Hf3Mn2Pd in P4/mmm by HSE06 => formation energy from the elements 0.03 eV per atom
RuCuSn in P4/nmm by PBEsol => formation energy from the elements 0.15 eV per atom
ScBiAs2Se4Te2 in Cm by r2SCAN+D3(BJ) => formation energy from the elements -0.55 eV per atom
ordered In0.25Al0.75As0.25Sb0.75 in R3m by PBEsol+SOC (remark: doubtful: it includes the strain energy of another functional's geometry) => formation energy from the elements -0.14 eV per atom
SrMg2PAs in P3m1 by WC => formation energy from the elements -0.99 eV per atom
OsPSb in Pmn21 by LDA (remark: doubtful: it includes the strain energy of another functional's geometry) => formation energy from the elements -0.26 eV per atom
WV2C2 in R-3m by TPSS => formation energy from the elements -0.30 eV per atom
LiMgTlF4 in I4mm by mBEEF => formation energy from the elements -2.95 eV per atom
Ti2Ni3Pd3 in C222 by PBEsol (remark: doubtful: it relaxed to a cell whose proportions differ from the given one's by over 8%) => formation energy from the elements -0.50 eV per atom
BaSrLa2Au4Sn4 in C2/m by BEEF-vdW => formation energy from the elements -0.75 eV per atom
Zr2PdGa in P4/mmm by rev-vdW-DF2 => formation energy from the elements -0.61 eV per atom
Li4NI in P4/nmm by PBEsol+D3(BJ) => formation energy from the elements -0.53 eV per atom